At the PBE+D3(BJ) level, Ga2 In2 S2 Se1 Te1 in P3, #143 shows a mass per unit volume of 4.971 g cm⁻³, a ⟨dNN⟩ of 2.543 Å, a lattice parameter a of 6.716 Å and a c of 16.41 Å.